Computed values

Formula  Symmetry  Theory  Result
CrAsO4  Pnma  r2SCAN  magnetic moment 0.0 μB/atom
Pt$_2$NiHf$_3$  C2/c  r2SCAN  density 15.29 g/cm³; energy above competing phases 8 meV/atom; cohesive energy 6.82 eV/atom; states at Fermi level 0.47 per eV per atom